Computed values

fourth transition state in the aqueous cleavage of the Si-O bond of Si(OSiH3)F2-OSiH3 (a cluster model of SiO2) by NH3, 3 further explicit waters, etchant at 1 mol/L, associative path; at this point: Si-O breaks
functional: B3LYP-D4/C-PCM
Si–O distance to the leaving group: 2.776 Å
imag. freq. (abs. value): 48 cm^-1

elementary step CH3C(CH2)CH3* + * → CH3C(CH2)CH2* + H* on Mo3Si(110) with Si termination
functional: RPBE//rev-vdW-DF2
remark: not checked against measurements
ΔE_r (each adsorbed species calculated separately): 0.27 eV

CH3OH adsorbed on Rh(111)
functional: optB88-vdW//rev-vdW-DF2
remark: the same calculation in rev-vdW-DF2 missed its lab check on binding energies
adsorption free energy in the harmonic approximation at 200 °C and 10 Pa: 0.48 eV
adsorption free energy in the harmonic approximation at 300 °C and 10 Pa: 0.71 eV
adsorption free energy in the harmonic approximation at 400 °C and 10 Pa: 0.93 eV

surface reaction AlH(N(CH3)3)(ads) → AlH(ads) + N(CH3)3(ads) on Ir(111)
functional: optB88-vdW//rev-vdW-DF2
remark: this method puts whole depositions too far uphill; a bond is so stretched that an adsorbate may be little more than its pieces
ΔE_r (each adsorbed species calculated separately): 0.41 eV

the reaction MoH2(Cp)* → MoH(Cp)* + H* on Mo(110)
functional: optB88-vdW//rev-vdW-DF2
remark: the same calculation in rev-vdW-DF2 missed its lab check
activation barrier relative to the adsorbed reactant: 0.36 eV

the gas-phase ion-pair formation e⁻ + AsI2 → AsI⁺ + I⁻ + e⁻
functional: r²SCAN-D4//ωB97X-D3(BJ)
remark: not checked against measurements
thermochemical threshold E_th(0 K): 7.54 eV

a free-standing (100) film of 6 cation layers cut from brookite (Pbca) TiO2, indexed on a 9.2 × 5.4 × 5.1 Å cell, with 4 H2O taken up on each face per 28 Å² cell
functional: r²SCAN+rVV10
remark: not checked against measurements; some molecules are loosely bound and turn easily; sensitive to the arrangement of H; the k-mesh can miss a band edge
E_ea relative to the bulk conduction-band edge (mean of both sides): 3.91 eV

gaseous NbF5(NH3), name: amminepentafluoroniobium
functional: r²SCAN-D4//ωB97X-D3(BJ)
remark: not checked against measurements
vertical IE: 12.53 eV
adiabatic ionization potential (cation consists of loosely bound fragments): 10.35 eV
vertical first electron affinity: 0.51 eV
electron affinity (adiabatic): 0.97 eV
vertical detachment energy of the anion: 1.53 eV

beta-Si3N4, Ta interstitial defect, ground-state configuration in each charge state
functional: DD-r²SCAN
remark: not checked against measurements
relaxation volume in charge state 0: 3.9 Å^3

gas-phase dissociative ionization e⁻ + HCOOMe → CH3OCO⁺ + H + 2 e⁻, parent molecule: methyl formate
functional: B2GP-PLYP-D3(BJ)//ωB97X-D3(BJ)
remark: this method's mean absolute error is over its lab check's limit
thermochemical threshold E_th(0 K): 11.43 eV

amorphous In-Ga-Zn-O (In:Ga:Zn = 1:1:4), Zn atom (bonded to 4 O; 3.97 Å from the defect) at an O vacancy holding one H (charge -1; as H on metal; the missing O was bonded to 1 In, 1 Ga and 2 Zn; nearest metals Zn at 1.6 Å, In at 1.6 Å, Zn at 2.1 Å, Zn at 2.4 Å and Ga at 2.9 Å)
functional: DFT-r2SCAN
remark: not checked against measurements; a learned potential made the glass; it may ionize in a larger cell; metals trap two of the electrons, and in HSE06 such forms are almost never as stable as charge +1; without the cell's charged background, about 0.2 eV higher per unit of positive charge; with the core hole its sign may differ
initial-state ΔBE(Zn 1s) vs. the Zn mean in the defect-free film: 0.16 eV
initial-state Zn 1s core-level binding energy shift relative to the same atom in the defect-free structure: 0.01 eV

α-cristobalite SiO2(101) with 4.9 single silanols per nm², reaction O-Hf(MeCp)2(OMe)* + H2S → O-Hf(MeCp)2(SH)* + MeOH (co-reactant's ligand exchange; following O-H* + Hf(MeCp)2Me(OMe) → O-Hf(MeCp)2(OMe)* + CH4; the grafted Hf is bonded to one O of the surface), 1.63 nm² cell
functional: RPBE//r²SCAN+rVV10
remark: r2SCAN+rVV10 missed its lab check on barriers; a higher saddle may lie on the way
activation energy from the adsorbed state: 1.14 eV
transition-state energy relative to the separated reactants: 1.19 eV
backward barrier from the adsorbed products: 1.33 eV
overall activation energy, largest rise from any state to a later one, with desorption included: 1.19 eV

elementary step AlH(CH3)F* → Al(CH3)F* + H* on the Al-terminated (110) surface of γ-TiAl
functional: rev-vdW-DF2
remark: this method missed its lab check
activation barrier relative to the adsorbed reactant: 0.01 eV
transition-state energy referenced to the vapor-phase reactant: -1.85 eV

low-density a-InGaZnO4 (ρ = 5.53 g/cm³), In atom (bonded to 6 O; 2.79 Å from the defect) at an O vacancy holding one H (charge -1; as H on metal; the missing O was bonded to 2 In, 1 Ga and 1 Zn; nearest metals Zn at 1.9 Å, Ga at 2.0 Å, In at 2.6 Å, In at 2.8 Å and Ga at 3.2 Å)
functional: DFT-r2SCAN
remark: such values missed their lab check, which had only other elements; a learned potential made the glass; metals trap two of the electrons, and in HSE06 such forms are almost never as stable as charge +1
C_Q(¹¹⁵In): 216 MHz
quadrupole asymmetry parameter η: 0.56

amorphous In2O3, In atom (bonded to 6 O; 3.90 Å from the defect) at interstitial H (charge -1; as H on metal; nearest metals In at 1.9 Å, In at 1.9 Å, In at 2.6 Å, In at 2.6 Å and In at 3.8 Å)
functional: HSE06 on r²SCAN geometries
remark: such values missed their lab check, which had only other elements; a learned potential made the glass; usually not the lowest form at this charge
C_Q(¹¹⁵In): 202 MHz

vapor-phase reaction of CoCl2(TMEDA) with AlH3 to form CoHCl(TMEDA) and AlH2Cl, tmeda: tetramethylethylenediamine
functional: collision-limit rate theory on ωB97M-V//ωB97X-D3(BJ)
remark: not checked against measurements; no saddle was found, and the real rate may be far lower; the pair may be trapped as a complex
common logarithm of an upper bound on the high-pressure-limit reaction probability per collision at 100 °C: -1.3
common logarithm of an upper bound on the high-pressure-limit reaction probability per collision at 200 °C: -0.8
common logarithm of an upper bound on the high-pressure-limit reaction probability per collision at 300 °C: -0.5
common logarithm of an upper bound on the high-pressure-limit reaction probability per collision at 400 °C: -0.3

COOH on Co(0001)
functional: rev-vdW-DF2
shortest adsorbate-to-substrate O–Co bond distance: 2.12 Å
shortest adsorbate-to-substrate C–Co bond distance: 1.85 Å
max. O-C bond length (adsorbate): 1.33 Å
oxygen–hydrogen bond length in the adsorbate: 0.98 Å

a-Hf2Si2O5N2, reaction Hf-O + H2O → Hf-OH + H-O of one molecule with one Hf-O bond, at one Hf–O bond (2.02 Å) chosen for its low-lying transition state, where the attacked Hf has 3 O and 2 N neighbors and the leaving O has 3 Hf, at 122° and 133° to the bond
functional: PBE0-D3(BJ) on r²SCAN+rVV10 geometries
remark: a learned potential made the glass; the attacked bond doesn't fully break
computed zone-centre energy gap of the cell at the reaction's saddle point: 4.93 eV
computed zone-center band gap of the reacted supercell: 4.95 eV

the reaction cyclo[CCCH2CHCHCHCHCH]* → cyclo[CCCHCHCHCHCHCH]* + H* on Si-terminated IrSi(011) (axes b < a < c)
functional: rev-vdW-DF2
remark: not checked against measurements
ΔE_r (each adsorbed species calculated separately): 0.46 eV

dissociative electron attachment to gas-phase SiH2(NH2) producing SiH2⁻ and NH2
functional: PBE0-D3(BJ)//ωB97X-D3(BJ)
remark: not checked against measurements
thermochemical threshold E_th(0 K): 2.33 eV

non-crystalline SiCN hydrogenated to 39 at.% H (cell formula Si36N22C28H54), reaction Si-H + HF → Si-F + H2 of one molecule with one Si-H bond, attack at Si bearing 1 H, 2 N and 1 C, leaving H attached to 1 Si, at one 1.49 Å bond selected for a low-energy TS
functional: r²SCAN+rVV10
remark: this method missed its lab check on reaction energies; the glass is a bond-switching model
Gibbs free energy of reaction at 25 °C with the byproduct released to the gas phase and each gas at 1 bar: -1.67 eV
Gibbs free energy of reaction at 400 °C with the byproduct released to the gas phase and each gas at 1 bar: -1.59 eV
Gibbs free energy of reaction at 900 °C with the byproduct released to the gas phase and each gas at 1 bar: -1.51 eV

CHCHCH adsorbed on Al-terminated θ-CuAl2(001)
functional: rev-vdW-DF2
shortest adsorbate-to-substrate C–Al bond distance: 2.04 Å
carbon–hydrogen bond length in the adsorbate: 1.10 Å
adsorbate C–C bond length: 1.42 Å

amorphous Al2O3 with 7.2 OH/nm², reaction O-H* + Ru(tmm)(CO)3 → O-Ru(CO)3(tmm·H)* (Ru(tmm)(CO)3 = tricarbonyl(trimethylenemethane)ruthenium) at a full inhibitor layer of ethanol (bound by EtOH + OH* → C2H5O* + H2O; 5.4 per nm²), 1.11 nm² supercell
functional: HSE06-D3(BJ)//r²SCAN+rVV10
remark: not checked against measurements; from a constrained structure, not a true saddle; one patch of a glass that a learned potential made; the slab has a lower form
transition-state energy relative to the separated reactants: 4.24 eV
activation barrier from the adsorbed state: 4.79 eV
E_TS(inhibited) − E_TS(uninhibited), each at its best site: 3.59 eV

normal spinel MgAl2O4, Cr interstitial defect
functional: r²SCAN with HSE06 band edges
remark: a lower state may be missing; a charge may not be stable
lowest stable charge state: -1 e

the C40 VSi2(0001) / 7 atomic planes of N-terminated rock-salt TiN(111) / C40 VSi2(0001) junction, listed from the bottom up, matched at 3:7:3 surface cells, strained by up to 0.6%, each crystal's close-packed rows turned from the last one's by 18° then 18°
functional: r²SCAN + Landauer transport
remark: this method missed its lab check on sharp joins of pure metals; an idealized interface; its magnetic state is unsure; a lower structure may exist
spin-up channel area-specific resistance: 18.7 fΩ m²
AR_↓: 16.6 fΩ m²

the reaction SiClN(C(CH3)(NCH3))(CH3)* → SiN(C(CH3)(NCH3))(CH3)* + Cl* on Ru/Si-terminated CsCl-type RuSi(110)
functional: optB88-vdW//rev-vdW-DF2
remark: the same calculation in rev-vdW-DF2 missed its lab check; the surface itself rearranges
activation barrier relative to the adsorbed reactant: 1.04 eV

bare Ru(0001), reaction Ru(tmm)(CO)3 → Ru(tmm)(CO)2* + CO* (Ru(tmm)(CO)3 = tricarbonyl(trimethylenemethane)ruthenium) at a full inhibitor layer of butylamine (bound by BuNH2 → C4H10N* + ½ H2; 2.5 per nm²), 1.57 nm² cell, gas at 10 Pa
functional: transition-state theory on optB88-vdW//r²SCAN+rVV10
remark: not checked against measurements; from a constrained structure, not a true saddle; the inhibitors move aside, over an unknown barrier; the rate leaves out the wait in a deeper state, so may be far too fast; the top may be a constrained point on the way into the layer; with estimated vibrations
log k (base 10, k in s⁻¹) for the surface reaction from the adsorbed state at 250 °C: 1.0

V_O in a-In-Ga-Zn-O (In:Ga:Zn = 4:2:3), structure 3, 168 atoms per cell
functional: HSE06 + transition-state theory with r²SCAN prefactors
remark: a learned potential made the glass; not checked against measurements; corrected for the glass's own relaxation
log₁₀(D / cm² s⁻¹) in charge state +2 at 100 °C: -22.8
log₁₀(D / cm² s⁻¹) in charge state +2 at 200 °C: -18.2
log₁₀(D / cm² s⁻¹) in charge state +2 at 300 °C: -15.1
log₁₀(D / cm² s⁻¹) in charge state +2 at 400 °C: -12.8

gaseous Rh(MeCp)(C2H4)2, name: bis(ethylene)(methylcyclopentadienyl)rhodium
functional: ωB97M-V//ωB97X-D3(BJ)
ΔE_relax (cation, neutral geometry → cation geometry): -0.61 eV

amorphous Ta2O5 with 4.7 OH per nm², HfCl4 adsorbed on a full inhibitor layer of (dimethylamino)trimethylsilane (bound by SiMe3(NMe2) + H* → SiC3H9* + C2H7N; 3.9 per nm²), less one molecule per cell,, 1.27 nm² cell, gas at 10 Pa
functional: transition-state theory on optB88-vdW//r²SCAN+rVV10
remark: not checked against measurements; one patch of a glass that a learned potential made; the slab has a lower form; with estimated vibrations
lg θ_eq for molecular adsorption at 250 °C, with no reactions considered: -5.7

gaseous TiF2(NMe2), name: (dimethylamido)difluorotitanium
functional: r²SCAN-D4//ωB97X-D3(BJ)
remark: not checked against measurements; a ground state's spin is unsure
electron affinity (adiabatic): 0.36 eV
vertical detachment energy of the anion: 1.11 eV

amorphous In-Ga-Zn-O (In:Ga:Zn = 1:1:2), In atom (bonded to 6 O at 2.11 to 2.32 Å), pristine structure from quench run 4
functional: DFT-r2SCAN
remark: such values missed their lab check, which had only other elements; a learned potential made the glass
C_Q(¹¹⁵In): 170 MHz
quadrupole asymmetry parameter η: 0.41